First-principles data

Formula & Space group & System & Functional & Result \\
\hline
Fe$_{2}$Pt$_{3}$Cu$_{2}$ & C2/m, #12 & - & GGA-PBEsol & volume per atom 13.1 Å³ per atom \\
Mo$_{3}$WO$_{12}$ & Cm, #8 & +3% biaxial strain in the (001) plane & G0W0+BSE & binding energy of the first direct exciton 0.877 eV; n$_{BSE}$(589 nm) 2.314 \\
D03 Cu$_{3}$Sn & - & - & HSE & electronic density of states near the Fermi level (within about 0.2 eV) 0.169 states/eV per atom; average electron speed at the Fermi level 15.36 10⁵ m/s \\
CH$_{3}$Br & P2$_{1}$/c, #14 & - & SOGGA11 & CBM effective mass 1.58 mₑ \\
CdPbAs$_{2}$ & Amm2, #38 & - & r²SCAN & volume per atom 30.2 Å³ per atom \\
V2AlN & P63/mmc & - & GGA-PBEsol & bulk modulus 191 GPa \\
MgSc$_{2}$GeN$_{4}$ & I$\bar{4}$2m, #121 & -1.5% uniaxial strain along [100] & HSE & calculated E$_{g}$ (direct) 4.373 eV; strain energy per atom 0.851 meV atom⁻¹; σ$_{uniaxial}$ (tensile > 0) -1.298 GPa \\
Zr$_{2}$Ti$_{4}$GeAs$_{2}$ & Amm2, #38 & at 4.5 GPa & r²SCAN & a-axis length 3.643 Å; lattice parameter b 12.20 Å; unit-cell edge length c 6.964 Å; crystal density 6.401 g/cm3; mean distance to the closest neighbouring atom 2.623 Å; shortest Ti–neighbor distance in the first coordination shell 2.481 Å \\
In$_{4}$GaAsSb$_{4}$ & Imm2, #44 & +1.6% biaxial strain in the (001) plane & r²SCAN & largest As–ligand distance in the first coordination shell 2.707 Å; perpendicular strain ε$_{⊥}$ along the (001) normal -1.705 % \\
BaGdO6I & P312 & - & SevenNet-0 (machine-learned potential) & volume per atom 17.6 Å³ per atom \\
Co$_{2}$PtAl$_{3}$ & P3m1, #156 & - & PBEsol+DMFT & largest paramagnetic-state d-shell local moment at long times 1.272 Bohr magnetons; highest instantaneous on-site magnetic moment of the d electrons 1.773 Bohr magnetons; m*/m$_{band}$ 2.493 \\
Pb3SeSTe & C2/c, #15 & - & GGA-PBEsol & formation energy -0.46 eV/atom \\
CuMoFe$_{2}$Pt$_{4}$ & P4/mmm, #123 & -0.75% biaxial strain in the (001) plane & GGA-PBEsol & electronic density of states near the Fermi level (within about 0.2 eV) 0.649 states/eV per atom; spin polarization P close to the Fermi level -10.07 %; highest spin moment of any atom 2.908 Bohr magnetons \\
SrPbZrVO6 & F-43m & - & GGA-PBEsol & calculated energy gap 0.00 eV \\
V$_{7}$Cu & I4/mmm, #139 & - & MACE-MPA-0 (machine-learned potential) & bulk modulus 158 GPa \\
PbCuF$_{4}$ & C2/m, #12 & - & optPBE-vdW & volume per atom 15.9 Å³ per atom \\